Ni at the symmetric tilt GB in hcp Ru with boundary plane (11-24) and tilt axis [1-100] (replacing Ru, 1.55 solute atoms per nm²) was studied in r2SCAN, where its shortest Ni-Ru distance equals 2.31 Å, its Bader charge of the Ni solute equals -0.02 e and its expansion normal to the boundary, relative to the clean one equals -0.04 Å.